Relaxed structures from a DFT study of the aqueous cleavage of the Si-O bond of Si(OH)2F-OSi(OH)3 (a cluster model of SiO2) by water; 4 further explicit waters

They can include metastable forms and fragments. Learned potentials proposed many of the starting structures.

The reactants' complex (1 F, 15 H, 11 O and 2 Si atoms, singlet), relaxed in B3LYP-D4 in a continuum of water:
29
pbc="F F F"
O 1.056 -3.094 -0.119
Si 0.564 -2.019 0.997
O 1.517 -0.689 1.057
O 0.64 -2.806 2.421
O -0.978 -1.549 0.714
Si -2.067 -0.813 -0.228
O -2.79 0.417 0.529
O -1.443 -0.425 -1.679
F -3.219 -1.891 -0.52
O -0.195 1.943 -1.62
O -1.134 2.488 0.875
O 2.062 0.444 -1.297
O 0.766 1.538 2.519
O 0.922 -1.822 -2.506
H 1.049 -2.757 -1.056
H 1.77 -0.244 0.199
H 0.294 -2.38 3.22
H -2.246 1.232 0.719
H -1.013 0.471 -1.765
H -0.509 2.316 -0.758
H -0.341 2.628 -2.29
H -1.464 3.349 1.175
H -0.444 2.202 1.536
H 1.34 1.102 -1.457
H 2.898 0.919 -1.42
H 1.051 0.714 2.06
H 0.413 1.242 3.372
H 0.017 -1.459 -2.421
H 1.484 -1.056 -2.259

The products' complex (1 F, 15 H, 11 O and 2 Si atoms, singlet), relaxed in B3LYP-D4 in a continuum of water:
29
pbc="F F F"
O -1.504 -1.605 -1.279
Si -2.268 -0.633 -0.224
O -3.824 -1.108 -0.352
O -1.721 -0.807 1.318
O -2.052 0.952 -0.628
Si 1.035 0.935 -2.389
O 0.968 -0.56 -1.749
O 1.881 1.972 -1.48
F 1.804 0.883 -3.802
O 0.319 -2.615 1.834
O 1.916 1.435 1.139
O -0.459 1.427 -2.793
O -0.743 1.706 1.64
O 2.172 -1.189 0.514
H -0.581 -1.339 -1.512
H 0.112 -3.461 1.408
H -1.341 0.023 1.7
H 1.504 -0.811 -0.939
H 1.922 1.849 -0.492
H -4.474 -0.748 0.27
H 3.028 -1.643 0.5
H 2.109 0.466 1.068
H 2.61 1.817 1.698
H -1.142 1.335 -2.084
H -0.467 -2.045 1.668
H -1.637 1.492 0.088
H 0.242 1.691 1.545
H -0.95 2.363 2.321
H 1.541 -1.783 1.011

An intermediate (1 F, 15 H, 11 O and 2 Si atoms, singlet), relaxed in B3LYP-D4 in a continuum of water:
29
pbc="F F F"
O -1.384 -2.463 1.372
Si -0.315 -1.587 0.519
O -0.053 -2.337 -0.93
O 1.125 -1.568 1.286
O -0.864 -0.087 0.255
Si -0.849 1.516 0.642
O 0.148 2.011 1.875
O -1.663 2.535 -0.382
F -2.211 1.377 1.698
O 0.422 1.167 -2.996
O 2.7 0.191 -0.107
O 1.924 -1.058 -2.414
O 0.632 1.834 -0.476
O -2.9 -0.936 2.983
H -1.959 -1.964 2.015
H -0.816 -2.497 -1.507
H 1.815 -0.973 0.907
H -0.265 1.992 2.751
H -2.594 2.666 -0.149
H 0.944 0.33 -2.937
H -0.472 0.892 -3.255
H 3.616 0.463 0.052
H 2.675 -0.247 -0.992
H 1.266 -1.649 -1.979
H 2.417 -1.612 -3.038
H 1.459 1.325 -0.246
H 0.476 1.636 -1.456
H -2.692 -0.054 2.608
H -2.583 -0.902 3.899

An intermediate (1 F, 15 H, 11 O and 2 Si atoms, singlet), relaxed in B3LYP-D4 in a continuum of water:
29
pbc="F F F"
O -1.863 -2.648 0.652
Si -0.574 -1.715 0.307
O 0.74 -2.294 1.134
O -0.317 -1.752 -1.304
O -0.743 -0.216 0.868
Si -0.866 1.417 0.621
O -0.355 2.045 -0.858
O -1.504 2.399 1.809
F -2.487 1.209 -0.06
O -3.997 -1.05 0.165
O 3.596 -0.135 -0.796
O 1.293 0.283 -2.169
O 0.759 1.625 1.298
O 2.395 -0.181 1.483
H 1.669 0.647 1.413
H 1.133 -3.142 0.875
H 0.298 -1.078 -1.688
H -1.078 2.155 -1.494
H -2.457 2.544 1.721
H 2.934 -0.158 0.613
H -4.439 -1.197 -0.686
H 0.77 1.019 -1.764
H 2.822 0.068 -1.381
H 1.134 2.517 1.284
H 1.309 0.458 -3.122
H -2.732 -2.201 0.472
H 4.21 0.608 -0.905
H 1.867 -1.026 1.451
H -3.516 -0.199 0.059

An intermediate (1 F, 15 H, 11 O and 2 Si atoms, singlet), relaxed in B3LYP-D4 in a continuum of water:
29
pbc="F F F"
O -0.946 2.467 0.248
Si 0.107 1.638 -0.683
O 1.616 2.118 -0.341
O -0.207 1.831 -2.259
O 0.01 -0.003 -0.309
Si -1.477 -1.158 -0.143
O -0.804 -2.018 -1.406
O -0.932 -1.445 1.408
F -2.805 -2.197 0.01
O 0.036 -0.493 -3.564
O 2.528 0.985 1.935
O -2.404 0.183 -0.465
O 2.247 -1.087 0.188
O 0.127 0.502 3.057
H -1.837 2.071 0.24
H 2.017 1.834 0.522
H -0.117 1.019 -2.834
H -1.29 -2.821 -1.648
H -1.462 -2.086 1.906
H -0.267 -1.115 -2.86
H -0.261 -0.185 2.465
H 3.187 1.346 2.546
H 1.691 0.847 2.456
H -3.36 0.03 -0.488
H -0.591 -0.611 -4.294
H 0.913 -0.485 -0.124
H 2.147 -1.958 0.602
H 2.57 -0.487 0.903
H -0.435 1.281 2.932
